* wurtzite GaN with Be on 12.5% of the cation sites and compensating vacancies on 4.17% of the N sites, stress-free, one quasi-random Ga42Be6N46 cell, single domain: PBEsol (remark: not checked against measurements) stress-form piezoelectric constant (e33) 0.71 C m⁻², stress-form piezoelectric constant (e31) -0.42 C m⁻², stress-form piezoelectric constant (e15) -0.27 C m⁻², e31,f -0.59 C m⁻²
* wurtzite ZnO doped with 50% Mg on the cation sites, (0001) film at +2% biaxial strain, one quasi-random Zn24Mg24O48 cell, single domain: r²SCAN+rVV10 (remark: not checked against measurements) stress-form piezoelectric constant (e33) 2.08 C m⁻², stress-form piezoelectric constant (e31) -0.62 C m⁻², stress-form piezoelectric constant (e15) -0.36 C m⁻², e31,f -2.41 C m⁻²
* wurtzite Al0.75Sc0.25N with Be on 8.33% of the cation sites and O on 8.33% of the anion sites, stress-free, one quasi-random Al32Sc12Be4N44O4 cell, single domain: LDA (remark: not checked against measurements) stress-form piezoelectric constant (e33) 2.68 C m⁻², stress-form piezoelectric constant (e31) -0.55 C m⁻², stress-form piezoelectric constant (e15) -0.22 C m⁻², e31,f -2.06 C m⁻²
* wurtzite AlN doped with 33.3% Y on the cation sites, stress-free, one quasi-random Al32Y16N48 cell, single domain: r2SCAN (remark: not checked against measurements) stress-form piezoelectric constant (e33) 2.04 C m⁻², stress-form piezoelectric constant (e31) -0.80 C m⁻², stress-form piezoelectric constant (e15) -0.41 C m⁻², e31,f -1.87 C m⁻²
* Na and In co-doped wurtzite ZnO (8.33% and 8.33% of cation sites, respectively), stress-free, one quasi-random Zn40Na4In4O48 cell, single domain: HSE06 (remark: not checked against measurements) stress-form piezoelectric constant (e33) 1.22 C m⁻², stress-form piezoelectric constant (e31) -0.56 C m⁻², stress-form piezoelectric constant (e15) -0.42 C m⁻², e31,f -1.21 C m⁻²
* polar orthorhombic (Pca21) ZrO2 with Y on 6.25% of the cation sites, Si on 3.12% of the cation sites and compensating vacancies on 1.56% of the O sites, stress-free, one quasi-random Zr29Y2SiO63 cell, single domain, axis 1 the long one and 3 along the polarization as counted from fluorite: r²SCAN+rVV10 (remark: not checked against measurements; functionals disagree widely) stress-form piezoelectric constant (e33) -0.76 C m⁻²
* Al,Ge-codoped polar orthorhombic (Pca2_1) Hf0.5Zr0.5O2 with Al on 6.25% and Ge on 3.12% of the cation sites and compensating vacancies on 1.56% of the O sites, stress-free, one quasi-random Zr15Hf14Al2GeO63 cell, single domain, axis 1 the long one and 3 along the polarization as counted from fluorite: LDA (remark: not checked against measurements) stress-form piezoelectric constant (e33) -1.34 C m⁻², stress-form piezoelectric constant (e31) -1.10 C m⁻², stress-form piezoelectric constant (e32) -1.47 C m⁻², stress-form piezoelectric constant (e15) -0.17 C m⁻², stress-form piezoelectric constant (e24) 1.03 C m⁻²
* ferroelectric orthorhombic phase of ZrO2 with 12.5% Ge on cation sites, the dopants filling neighbouring cation layers perpendicular to [100] one after another, stress-free, Zr28Ge4O64 cell, single domain, axis 1 the long one and 3 along the polarization as counted from fluorite: r2SCAN (remark: not checked against measurements) stress-form piezoelectric constant (e33) -1.32 C m⁻², stress-form piezoelectric constant (e31) -1.79 C m⁻², stress-form piezoelectric constant (e32) -1.66 C m⁻², stress-form piezoelectric constant (e15) -0.24 C m⁻², stress-form piezoelectric constant (e24) 0.78 C m⁻²
* Ca and Hf co-doped wurtzite GaN (25% and 25% of cation sites, respectively), stress-free, one quasi-random Ga24Ca12Hf12N48 cell, single domain: HSE06 (remark: not checked against measurements) stress-form piezoelectric constant (e33) 1.86 C m⁻², stress-form piezoelectric constant (e31) -0.51 C m⁻², stress-form piezoelectric constant (e15) -0.23 C m⁻², e31,f -1.73 C m⁻²
* Al,Nb-codoped polar orthorhombic Hf0.5Zr0.5O2 (Pca2₁) with 12.5% Al and 12.5% Nb on the cation sites, stress-free, one quasi-random Hf12Zr12Al4Nb4O64 cell, single domain, axis 1 the long one and 3 along the polarization as counted from fluorite: r2SCAN (remark: not checked against measurements; functionals disagree widely) stress-form piezoelectric constant (e33) -4.41 C m⁻²
* polar orthorhombic Hf0.5Zr0.5O2 (space group 29) with a cation-site Ti fraction of 6.25%, (111) film at -1% biaxial strain, one quasi-random Hf15Zr15Ti2O64 cell, single domain, axis 1 the long one and 3 along the polarization as counted from fluorite: LDA (remark: not checked against measurements) stress-form piezoelectric constant (e33) -1.85 C m⁻², stress-form piezoelectric constant (e31) -1.30 C m⁻², stress-form piezoelectric constant (e32) -1.69 C m⁻², stress-form piezoelectric constant (e15) -0.21 C m⁻², stress-form piezoelectric constant (e24) 0.81 C m⁻²
* Mg and Nb co-doped wurtzite GaN (4.17% and 2.08% of cation sites, respectively), stress-free, one quasi-random Ga45Mg2NbN48 cell, single domain: r2SCAN (remark: not checked against measurements) stress-form piezoelectric constant (e33) 0.79 C m⁻², stress-form piezoelectric constant (e31) -0.40 C m⁻², stress-form piezoelectric constant (e15) -0.27 C m⁻², e31,f -0.61 C m⁻²
* wurtzite Al0.75Sc0.25N with Ca on 4.17% of the cation sites and Si on 4.17% of the cation sites, stress-free, one quasi-random Al32Sc12Si2Ca2N48 cell, single domain: r2SCAN (remark: not checked against measurements) stress-form piezoelectric constant (e33) 2.11 C m⁻², stress-form piezoelectric constant (e31) -0.66 C m⁻², stress-form piezoelectric constant (e15) -0.30 C m⁻², e31,f -1.72 C m⁻²
* Sr and Ge co-doped wurtzite AlN (12.5% and 12.5% of cation sites, respectively), stress-free, one quasi-random Al36Sr6Ge6N48 cell, single domain: HSE06 (remark: not checked against measurements) stress-form piezoelectric constant (e33) 1.14 C m⁻², stress-form piezoelectric constant (e31) -0.43 C m⁻², stress-form piezoelectric constant (e15) -0.37 C m⁻², e31,f -0.80 C m⁻²
* polar orthorhombic (Pca21) ZrO2 with Ti on 6.25% of the cation sites, (001) film at 0% biaxial strain, one quasi-random Zr30Ti2O64 cell, single domain, axis 1 the long one and 3 along the polarization as counted from fluorite: r2SCAN (remark: not checked against measurements) stress-form piezoelectric constant (e33) -1.94 C m⁻², stress-form piezoelectric constant (e31) -3.11 C m⁻², stress-form piezoelectric constant (e32) -2.51 C m⁻², stress-form piezoelectric constant (e15) -0.51 C m⁻², stress-form piezoelectric constant (e24) 0.66 C m⁻²
* Ca and Hf co-doped wurtzite GaN (4.17% and 4.17% of cation sites, respectively), stress-free, one quasi-random Ga44Ca2Hf2N48 cell, single domain: PBEsol (remark: not checked against measurements) stress-form piezoelectric constant (e33) 0.95 C m⁻², stress-form piezoelectric constant (e31) -0.45 C m⁻², stress-form piezoelectric constant (e15) -0.29 C m⁻², e31,f -0.75 C m⁻²
* wurtzite Al0.75Sc0.25N with Ga on 50% of the cation sites, stress-free, one quasi-random Ga24Sc12Al12N48 cell, single domain: r²SCAN+rVV10 (remark: not checked against measurements) stress-form piezoelectric constant (e33) 1.69 C m⁻², stress-form piezoelectric constant (e31) -0.59 C m⁻², stress-form piezoelectric constant (e15) -0.28 C m⁻², e31,f -1.36 C m⁻²
* Mg,Ta-codoped polar orthorhombic ZrO2 (Pca2₁) with 3.12% Mg and 6.25% Ta on the cation sites, stress-free, one quasi-random Zr29Ta2MgO64 cell, single domain, axis 1 the long one and 3 along the polarization as counted from fluorite: LDA (remark: not checked against measurements) stress-form piezoelectric constant (e33) -1.78 C m⁻², stress-form piezoelectric constant (e31) -1.33 C m⁻², stress-form piezoelectric constant (e32) -1.71 C m⁻², stress-form piezoelectric constant (e15) -0.20 C m⁻², stress-form piezoelectric constant (e24) 0.77 C m⁻²
* polar orthorhombic (Pca21) Hf0.5Zr0.5O2 with Gd on 6.25% of the cation sites, Ce on 3.12% of the cation sites and compensating vacancies on 1.56% of the O sites, stress-free, one quasi-random Zr15Hf14Gd2CeO63 cell, single domain, axis 1 the long one and 3 along the polarization as counted from fluorite: r²SCAN+rVV10 (remark: not checked against measurements) stress-form piezoelectric constant (e33) -1.43 C m⁻², stress-form piezoelectric constant (e31) -1.22 C m⁻², stress-form piezoelectric constant (e32) -1.62 C m⁻², stress-form piezoelectric constant (e15) -0.13 C m⁻², stress-form piezoelectric constant (e24) 0.66 C m⁻²
* Ca and Ti co-doped wurtzite Al0.75Sc0.25N (8.33% and 8.33% of cation sites, respectively), stress-free, one quasi-random Al28Sc12Ti4Ca4N48 cell, single domain: HSE06 (remark: not checked against measurements) stress-form piezoelectric constant (e33) 2.36 C m⁻², stress-form piezoelectric constant (e31) -0.63 C m⁻², stress-form piezoelectric constant (e15) -0.25 C m⁻², e31,f -2.10 C m⁻²
* polar orthorhombic (Pca21) HfO2, (101) film at +3% biaxial strain, single domain, axis 1 the long one and 3 along the polarization as counted from fluorite: LDA (remark: not checked against measurements; functionals disagree widely) stress-form piezoelectric constant (e33) -1.69 C m⁻²
* Ti-doped wurtzite Al0.75Sc0.25N with Ti on 12.5% of cation sites and charge-compensating vacancies on 4.17% of cation sites, stress-free, one quasi-random Al28Sc12Ti6N48 cell, single domain: LDA (remark: not checked against measurements; functionals disagree widely) stress-form piezoelectric constant (e33) 5.47 C m⁻²
* polar orthorhombic (Pca21) Hf0.5Zr0.5O2 with Sc on 6.25% of the cation sites and compensating vacancies on 1.56% of the O sites, (001) film at -2% biaxial strain, one quasi-random Hf15Zr15Sc2O63 cell, single domain, axis 1 the long one and 3 along the polarization as counted from fluorite: r²SCAN+rVV10 (remark: not checked against measurements; functionals disagree widely) stress-form piezoelectric constant (e33) -0.70 C m⁻²
* polar orthorhombic (Pca21) ZrO2 with Sc on 18.8% of the cation sites and compensating vacancies on 4.69% of the O sites, stress-free, one quasi-random Zr26Sc6O61 cell, single domain, axis 1 the long one and 3 along the polarization as counted from fluorite: PBEsol (remark: not checked against measurements; a more distorted form of the stress-free polar phase is lower; functionals disagree widely) stress-form piezoelectric constant (e33) -0.37 C m⁻²